DFT results

When CaHfBr6 (P-31m) is calculated with HSE06 hybrid DFT, the computed bandgap is 3.75 eV.